Calculated properties

| compound | case | theory | remark | result |
|---|---|---|---|---|
| the reaction H2O* + O* → 2 OH* on Ir(111) | - | rev-vdW-DF2 | - | O-H distance in the transition state (breaking bond) 1.23 Å; H-O distance in the transition state (forming bond) 1.20 Å; magnitude of the transition state's imaginary frequency (rigid slab) 784 cm-1; net Bader charge on the adsorbate in the transition state -0.77 e; zero-point correction to the forward barrier -0.09 eV |
| elementary step CH2OH* → HCHO* + H* on the Si-terminated (011) surface of PtSi (axes b < a < c) | - | rev-vdW-DF2 | - | O-H distance in the transition state (breaking bond) 1.31 Å; magnitude of the transition state's imaginary frequency (rigid slab) 1047 cm-1; net Bader charge on the adsorbate in the transition state -0.90 e; zero-point correction to the forward barrier -0.15 eV |
| the reaction CH3OH* + O* → CH3O* + OH* on Ru(0001) precovered with 11.8 O per nm² | 1.02 nm² cell | rev-vdW-DF2 | - | O-H distance in the transition state (breaking bond) 1.20 Å; H-O distance in the transition state (forming bond) 1.21 Å; magnitude of the transition state's imaginary frequency (rigid slab) 767 cm-1; net Bader charge on the adsorbate in the transition state -0.73 e; zero-point correction to the forward barrier -0.13 eV |
| surface reaction Mo(OH)Cl4_ads → MoOCl4_ads + H_ads on tetragonal MoSi2(110) terminated by both Mo and Si atoms | - | rev-vdW-DF2 | - | O-H distance in the transition state (breaking bond) 1.34 Å; magnitude of the transition state's imaginary frequency (rigid slab) 1402 cm-1; net Bader charge on the adsorbate in the transition state -1.40 e; zero-point correction to the forward barrier -0.16 eV |
| H2O* + F* → HF* + OH* on Cu(111) | - | rev-vdW-DF2 | - | O-H distance in the transition state (breaking bond) 2.16 Å; H-F distance in the transition state (forming bond) 0.94 Å; magnitude of the transition state's imaginary frequency (rigid slab) 290 cm-1; net Bader charge on the adsorbate in the transition state -0.64 e; zero-point correction to the forward barrier -0.05 eV |
| dissociation of adsorbed H2O into adsorbed OH and H on Rh(111) | - | rev-vdW-DF2 | - | O-H distance in the transition state (breaking bond) 1.53 Å; magnitude of the transition state's imaginary frequency (rigid slab) 895 cm-1; net Bader charge on the adsorbate in the transition state -0.29 e; zero-point correction to the forward barrier -0.21 eV |
| dissociation of adsorbed CH3OH into adsorbed CH3O and H on F-precovered Mo(110) (7.1 F atoms per nm²) | 1.12 nm² of surface per periodic cell | rev-vdW-DF2 | the barrier may be too high, as the path starts above the reactants' lowest state; the layer rearranges into a higher form than its reference, and a lower one may exist | O-H distance in the transition state (breaking bond) 1.20 Å; magnitude of the transition state's imaginary frequency (rigid slab) 1175 cm-1; net Bader charge on the adsorbate in the transition state -0.28 e; zero-point correction to the forward barrier -0.20 eV |
| COOH* → CO2* + H* on the Ni/Si-terminated NiSi(010) surface (lattice parameters b < a < c) | - | rev-vdW-DF2 | - | O-H distance in the transition state (breaking bond) 1.29 Å; magnitude of the transition state's imaginary frequency (rigid slab) 1371 cm-1; net Bader charge on the adsorbate in the transition state -1.30 e; zero-point correction to the forward barrier -0.19 eV |
| the reaction H2O* + I* → HI* + OH* on Si-terminated NbSi2(10-12) | - | rev-vdW-DF2 | - | O-H distance in the transition state (breaking bond) 1.39 Å; H-I distance in the transition state (forming bond) 1.80 Å; magnitude of the transition state's imaginary frequency (rigid slab) 427 cm-1; net Bader charge on the adsorbate in the transition state -0.67 e; zero-point correction to the forward barrier -0.15 eV |
| dissociation of adsorbed CH3C(CH3)OH into adsorbed CH3C(CH3)O and H on Co(0001) | - | rev-vdW-DF2 | - | O-H distance in the transition state (breaking bond) 1.39 Å; magnitude of the transition state's imaginary frequency (rigid slab) 1239 cm-1; net Bader charge on the adsorbate in the transition state -0.45 e; zero-point correction to the forward barrier -0.21 eV |
| the reaction H2O* → OH* + H* on Ni-terminated δ-Ni2Si(100) (axes b < a < c) | - | rev-vdW-DF2 | - | O-H distance in the transition state (breaking bond) 1.38 Å; magnitude of the transition state's imaginary frequency (rigid slab) 961 cm-1; net Bader charge on the adsorbate in the transition state -0.43 e; zero-point correction to the forward barrier -0.19 eV |
| splitting of chemisorbed COH into adsorbed CO and a hydrogen adatom on Si-terminated Mo5Si3(110) | - | rev-vdW-DF2 | - | O-H distance in the transition state (breaking bond) 1.36 Å; magnitude of the transition state's imaginary frequency (rigid slab) 1538 cm-1; net Bader charge on the adsorbate in the transition state -0.67 e; zero-point correction to the forward barrier -0.19 eV |
| elementary step COOH* → CO2* + H* at the Al/Rh-terminated (110) surface of RhAl | - | rev-vdW-DF2 | - | O-H distance in the transition state (breaking bond) 1.45 Å; magnitude of the transition state's imaginary frequency (rigid slab) 1224 cm-1; net Bader charge on the adsorbate in the transition state -0.87 e; zero-point correction to the forward barrier -0.23 eV |
| OH* decomposition to H* and O* over the silicon-terminated (021) facet of C49 TiSi2 (indexed with a < c < b) | - | rev-vdW-DF2 | - | O-H distance in the transition state (breaking bond) 1.27 Å; magnitude of the transition state's imaginary frequency (rigid slab) 1365 cm-1; net Bader charge on the adsorbate in the transition state -1.15 e; zero-point correction to the forward barrier -0.17 eV |
| reaction H2O* → OH* + H* on Si-terminated CoSi2(111) precovered with 5.4 SiCl per nm² | 1.12 nm² of surface per periodic cell | rev-vdW-DF2 | - | O-H distance in the transition state (breaking bond) 1.29 Å; magnitude of the transition state's imaginary frequency (rigid slab) 1234 cm-1; net Bader charge on the adsorbate in the transition state -0.42 e; zero-point correction to the forward barrier -0.19 eV |
| the reaction H2O* + Br* → HBr* + OH* on Si-terminated Mo3Si(110) | - | rev-vdW-DF2 | - | O-H distance in the transition state (breaking bond) 2.63 Å; H-Br distance in the transition state (forming bond) 1.45 Å; magnitude of the transition state's imaginary frequency (rigid slab) 107 cm-1; net Bader charge on the adsorbate in the transition state -0.76 e; zero-point correction to the forward barrier -0.12 eV |